Calculated properties

Compound & Symmetry & System & Theory & p-type zT_max at 600 K with κ_lat extrapolated from 300 K \\
\hline
CuAsTe2 & Pnma & temperature: 300 & derived from AMSET without the carriers' screening of phonons (r²SCAN's bands fitted to HSE06's, with spin-orbit coupling), and from the phonons' Boltzmann equation (r²SCAN+rVV10) & 0.97 \\
barium gold tin sulfide (BaAu2SnS4) & I222 & - & derived from AMSET without the carriers' screening of phonons (r²SCAN's bands fitted to HSE06's, with spin-orbit coupling), and from the phonons' Boltzmann equation (r²SCAN+rVV10) & 0.25 \\
CdZnSbAs & P2_12_12_1 & temperature: 300 & derived from AMSET without the carriers' screening of phonons (r²SCAN's bands fitted to HSE06's, with spin-orbit coupling), and from the phonons' Boltzmann equation (r²SCAN) & 0.66 \\